Relaxed structures from a DFT study of these cases:
- the reaction Mg(dmae)* + F* + Hdmae(g) → Mg(dmae)2* + HF(g) (dmae = 2-dimethylaminoethoxide) at a top Mg atom (originally bonded to 5 F) on MgF2(110)
- the reaction Mg(dmae)2* → Mg vacancy + Mg(dmae)2(g) (dmae = 2-dimethylaminoethoxide) at a top Mg atom (originally bonded to 5 F) on MgF2(110)
- the reaction Mg* + 2 F* → Mg vacancy + MgF2(g) at a top Mg atom (originally bonded to 5 F) on MgF2(110)
- the reaction Mg* + 2 F* + 2 Hdmae(g) → Mg vacancy + Mg(dmae)2(g) + 2 HF(g) (dmae = 2-dimethylaminoethoxide) at a top Mg atom (originally bonded to 5 F) on MgF2(110)
- the vacancy left by removing a top Mg atom (originally bonded to 5 F) and 2 F on MgF2(110)
- the etch reaction MgF2(s) + 2 Hdmae(g) → Mg(dmae)2(g) + 2 HF(g) (dmae = 2-dimethylaminoethoxide) of bulk MgF2 (P42/mnm)
- a top Mg atom (originally bonded to 5 F) carrying 1 dmae (the surface has 1 F fewer; dmae = 2-dimethylaminoethoxide) on MgF2(110)
- a top Mg atom (originally bonded to 5 F) carrying 2 dmae (the surface has 2 F fewer; dmae = 2-dimethylaminoethoxide) on MgF2(110)

They can include metastable forms and reference structures, such as a clean host or a free molecule. Learned potentials proposed many of the starting structures, and made any amorphous part.

A slab (C8F94H20Mg48N2O2), relaxed in r2SCAN+rVV10 with the first 40 atoms held:
174
Lattice="13.0206 0 0 6.5103 12.1487 0 0 0 30" pbc="T T F"
F 0.002 -0.001 6
F 6.512 -0.001 6
F 6.512 3.036 6
F 13.023 3.036 6
F 6.512 6.074 6
F 13.022 6.073 6
F 6.512 9.111 6
F 13.022 9.111 6
Mg 6.51 1.518 7.135
Mg 13.02 1.518 7.135
Mg 6.51 4.555 7.135
Mg 13.02 4.555 7.135
Mg 6.51 7.592 7.135
Mg 13.02 7.592 7.135
Mg 6.51 10.629 7.135
Mg 13.02 10.629 7.135
F 2.028 1.517 7.167
F 4.482 1.518 7.162
F 8.538 1.517 7.167
F 10.992 1.518 7.162
F 4.481 4.555 7.162
F 8.538 4.554 7.167
F 10.992 4.554 7.162
F 15.048 4.555 7.167
F 4.481 7.592 7.163
F 8.538 7.591 7.167
F 10.992 7.591 7.162
F 15.048 7.592 7.167
F 8.538 10.629 7.167
F 10.992 10.629 7.162
F 15.048 10.629 7.167
F 17.503 10.629 7.162
Mg 3.255 -0.001 7.346
Mg 9.765 -0.001 7.346
Mg 3.255 3.036 7.346
Mg 9.765 3.036 7.346
Mg 3.255 6.074 7.346
Mg 9.765 6.073 7.346
Mg 9.765 9.11 7.346
Mg 16.275 9.111 7.346
F 6.51 0.003 8.543
F 6.507 3.035 8.547
F 13.02 3.036 8.547
F 6.507 6.072 8.549
F 13.019 6.072 8.541
F 6.508 9.11 8.543
F 13.018 9.111 8.54
F 0.003 0 8.55
F 9.765 3.036 9.249
F 9.763 6.075 9.246
F 16.277 12.145 9.246
F 3.258 0.018 9.288
F 3.256 3.032 9.289
F 3.25 6.059 9.285
F 9.758 9.147 9.256
F 16.283 9.074 9.257
Mg 0.013 0.004 10.531
F 1.305 1.524 10.542
F 7.809 1.527 10.53
Mg 9.769 1.513 10.515
F 11.728 1.514 10.53
Mg 6.502 3.039 10.521
Mg 13.025 3.034 10.522
F 5.205 4.549 10.532
F 11.721 4.547 10.522
F 7.804 4.556 10.53
Mg 9.763 4.559 10.517
F 14.313 4.556 10.545
Mg 6.498 6.068 10.527
Mg 13.014 6.073 10.509
F 5.211 7.586 10.54
F 7.801 7.587 10.528
Mg 9.76 7.61 10.493
F 11.719 7.598 10.499
F 14.316 7.585 10.542
Mg 6.508 9.11 10.51
Mg 13.016 9.113 10.507
F 7.808 10.632 10.54
F 11.72 10.644 10.534
F 14.321 10.622 10.502
Mg 16.281 10.611 10.495
F 18.241 10.636 10.528
Mg 13.028 12.147 10.512
Mg 3.263 1.515 10.604
F 5.217 1.514 10.553
Mg 3.247 4.553 10.588
Mg 16.275 7.55 10.59
Mg 9.763 10.675 10.586
F 9.775 3.035 11.771
F 9.765 6.094 11.767
F 9.775 9.108 11.771
F 16.281 9.12 11.777
F 16.277 12.128 11.765
F 3.216 0.029 11.94
F 3.258 3.04 11.88
F 3.282 6.03 11.922
F 0.05 0.024 12.523
F 13.05 3.01 12.512
F 6.465 3.069 12.51
F 6.466 6.046 12.516
F 12.971 6.078 12.476
F 6.509 9.109 12.49
F 12.996 9.121 12.485
F 13.065 12.132 12.483
Mg 9.776 3.034 13.673
Mg 9.731 6.091 13.668
Mg 9.767 9.131 13.659
Mg 16.278 9.088 13.673
Mg 16.297 12.129 13.665
Mg 6.556 1.515 13.843
F 8.565 1.499 13.805
F 10.994 1.508 13.83
Mg 3.278 3.045 13.802
F 8.541 4.545 13.808
F 10.966 4.584 13.825
F 8.531 7.634 13.816
Mg 12.989 7.607 13.846
F 14.988 7.64 13.763
F 17.507 10.6 13.833
F 4.561 1.523 13.865
Mg 13.021 1.529 13.932
Mg 6.518 4.549 13.933
F 14.972 4.528 13.892
Mg 12.974 4.56 13.86
F 4.504 7.596 13.852
Mg 6.519 7.592 13.861
F 10.97 7.607 13.894
Mg 6.498 10.613 13.869
F 8.51 10.596 13.874
F 11.037 10.584 13.857
Mg 13.046 10.619 13.873
F 15.066 10.613 13.889
Mg 16.2 6.09 13.964
Mg 9.797 12.131 14.008
O 2.054 1.578 14.501
O 4.472 4.553 14.485
F 6.62 0.005 15.009
F 6.738 2.988 15.05
F 6.779 6.101 15.042
F 12.93 6.093 14.999
F 19.332 12.112 15.049
F 12.785 3.08 15.056
F 6.472 9.097 15.052
F 13.049 9.102 15.054
C 1.972 1.718 15.939
C 4.453 4.47 15.933
H 17.132 8.375 16.092
H 1.894 2.777 16.206
N 16.127 6.52 16.207
H 15.326 8.466 16.21
H 1.048 1.261 16.292
H 3.6 3.854 16.251
H 5.358 3.97 16.281
H 5.199 6.428 16.293
H 7.771 11.341 16.338
N 9.842 11.833 16.279
H 4.091 1.61 16.396
C 16.231 7.949 16.542
H 8.874 9.979 16.521
C 3.157 1.098 16.65
C 4.346 5.826 16.596
H 11.263 10.301 16.577
H 11.919 11.931 16.635
H 14.78 4.943 16.652
H 14.094 6.545 16.749
C 8.713 11.027 16.777
C 11.067 11.32 16.915
C 14.987 5.966 16.959
H 16.315 8.094 17.627
H 3.008 1.205 17.738
H 4.389 5.694 17.688
H 8.651 11.101 17.872
H 15.206 5.985 18.036
H 10.949 11.314 18.007

A slab (C8F94H20Mg48N2O2), relaxed in r2SCAN+rVV10 with the first 40 atoms held:
174
Lattice="13.0206 0 0 6.5103 12.1487 0 0 0 30" pbc="T T F"
F 0.002 -0.001 6
F 6.512 -0.001 6
F 6.512 3.036 6
F 13.023 3.036 6
F 6.512 6.074 6
F 13.022 6.073 6
F 6.512 9.111 6
F 13.022 9.111 6
Mg 6.51 1.518 7.135
Mg 13.02 1.518 7.135
Mg 6.51 4.555 7.135
Mg 13.02 4.555 7.135
Mg 6.51 7.592 7.135
Mg 13.02 7.592 7.135
Mg 6.51 10.629 7.135
Mg 13.02 10.629 7.135
F 2.028 1.517 7.167
F 4.482 1.518 7.162
F 8.538 1.517 7.167
F 10.992 1.518 7.162
F 4.481 4.555 7.162
F 8.538 4.554 7.167
F 10.992 4.554 7.162
F 15.048 4.555 7.167
F 4.481 7.592 7.163
F 8.538 7.591 7.167
F 10.992 7.591 7.162
F 15.048 7.592 7.167
F 8.538 10.629 7.167
F 10.992 10.629 7.162
F 15.048 10.629 7.167
F 17.503 10.629 7.162
Mg 3.255 -0.001 7.346
Mg 9.765 -0.001 7.346
Mg 3.255 3.036 7.346
Mg 9.765 3.036 7.346
Mg 3.255 6.074 7.346
Mg 9.765 6.073 7.346
Mg 9.765 9.11 7.346
Mg 16.275 9.111 7.346
F 0.015 0.002 8.543
F 6.522 0.002 8.548
F 13.031 3.036 8.544
F 6.521 6.07 8.548
F 13.034 6.071 8.54
F 6.521 9.108 8.541
F 13.031 9.114 8.536
F 6.516 3.036 8.556
F 9.726 0 9.246
F 9.726 3.037 9.25
F 9.724 6.072 9.247
F 3.225 0.023 9.29
F 3.225 3.031 9.297
F 16.247 6.052 9.285
F 9.737 9.145 9.255
F 16.246 9.079 9.254
Mg 6.488 0.005 10.523
Mg 13.006 0.002 10.515
F 5.195 1.514 10.508
Mg 9.75 1.516 10.516
F 11.706 1.515 10.472
Mg 6.47 3.036 10.541
Mg 12.994 3.036 10.515
F 5.196 4.557 10.504
Mg 9.748 4.558 10.518
F 11.703 4.555 10.465
Mg 6.487 6.068 10.523
Mg 13.003 6.068 10.507
F 5.201 7.584 10.503
Mg 9.753 7.605 10.492
F 11.71 7.591 10.46
Mg 6.493 9.112 10.506
Mg 13.001 9.11 10.494
F 11.711 10.64 10.495
Mg 16.266 10.617 10.494
F 18.223 10.63 10.467
F 1.282 1.529 10.595
Mg 3.241 1.518 10.618
F 7.787 1.53 10.586
Mg 3.242 4.547 10.6
F 7.786 4.542 10.586
F 14.302 4.542 10.585
F 7.792 7.588 10.557
F 14.304 7.585 10.564
Mg 16.266 7.551 10.579
F 7.797 10.637 10.568
F 14.302 10.633 10.558
Mg 9.757 10.674 10.581
F 9.81 3.036 11.775
F 9.799 6.09 11.771
F 9.794 9.103 11.763
F 16.319 9.124 11.762
F 16.311 12.136 11.767
F 3.286 0.022 11.935
F 3.358 3.039 11.911
F 3.282 6.038 11.908
F 6.398 0.024 12.509
F 12.881 3.04 12.497
F 6.406 6.051 12.509
F 12.896 6.059 12.475
F 6.428 9.117 12.484
F 12.905 9.108 12.464
F 19.424 12.147 12.488
F 6.298 3.035 12.554
Mg 9.743 9.124 13.649
F 8.494 1.506 13.717
Mg 9.707 3.035 13.676
F 8.491 4.558 13.698
Mg 9.707 6.082 13.671
F 14.944 7.653 13.671
Mg 16.249 9.097 13.654
F 15.013 10.599 13.738
Mg 16.23 12.139 13.666
F 1.958 1.543 13.823
Mg 3.273 3.043 13.849
F 14.964 4.518 13.83
Mg 6.488 7.597 13.845
F 8.501 7.63 13.763
Mg 12.953 7.599 13.826
F 8.454 10.565 13.803
Mg 13.004 10.607 13.825
Mg 6.48 1.506 13.928
F 10.928 1.522 13.946
Mg 12.968 1.535 13.869
Mg 12.957 4.543 13.878
Mg 6.477 4.565 13.924
Mg 16.147 6.112 13.932
F 4.468 7.609 13.853
F 10.937 7.597 13.936
Mg 6.448 10.619 13.868
F 10.988 10.597 13.869
F 17.449 10.625 13.939
F 10.921 4.556 13.964
Mg 9.681 12.115 13.995
O 4.439 4.631 14.525
O 4.448 1.504 14.561
F 12.939 0.007 15.004
F 6.785 6.111 15.031
F 12.955 6.093 14.99
F 6.455 9.095 15.047
F 13.037 9.101 15.023
F 13.276 12.075 15.02
F 6.805 3.038 15.062
F 13.007 3.037 15.062
C 4.6 1.464 16.005
C 4.475 4.69 15.97
H 16.893 8.563 16.005
H 15.078 8.537 16.107
H 5.456 0.838 16.248
N 16.019 6.649 16.165
H 5.095 6.723 16.16
H 5.428 4.298 16.329
H 11.608 11.024 16.264
N 9.582 11.706 16.28
H 4.835 2.45 16.383
H 3.677 4.053 16.378
H 10.386 9.768 16.448
H 2.486 1.543 16.48
C 4.302 6.08 16.535
C 16.014 8.091 16.457
H 8.04 10.289 16.556
C 3.372 0.935 16.703
H 14.793 4.988 16.672
C 10.651 10.792 16.72
H 7.539 11.964 16.728
H 14.018 6.547 16.803
C 8.34 11.265 16.938
C 14.953 6.024 16.97
H 16.091 8.275 17.537
H 4.405 6.025 17.631
H 3.539 0.982 17.792
H 10.754 10.826 17.814
H 15.221 6.059 18.035
H 8.501 11.191 18.023
